Computed values

the gas-phase dissociative ionization e⁻ + SnMeF3 → SnF3 + CH3⁺ + 2 e⁻ by r2SCAN-D4//ωB97X-D3(BJ) (remark: not checked against measurements) => thermochemical onset at 0 K 12.90 eV
thermal ALD of Al3Ti on Al-terminated Al3Ti(110) from Ti(N(CH3)2)4, then Al(N(CH3)2)3, then H2, doses: 10 Pa for 2 s then 100 Pa for 10 s then 100 Pa for 10 s, with 5 s purges by a mean-field microkinetic model on rev-vdW-DF2 (worse than guessing on published processes) (remark: this model missed its lab check; the model has no sink for the precursor's carbon, so any that stays limits growth; saturation is unsure, as dense layers rebuild the surface; no growth of Al3Ti, with solid C favoured; that may be false, as this functional puts deposition too far uphill; not yet steady) => net Al growth per cycle at 200 °C 0.020 atoms/nm², net Ti growth per cycle at 200 °C 0.0061 atoms/nm², net Al growth per cycle at 300 °C 0.16 atoms/nm², net Ti growth per cycle at 300 °C 0.00 atoms/nm², net Al growth per cycle at 400 °C 0.29 atoms/nm², net Ti growth per cycle at 400 °C 0.00 atoms/nm²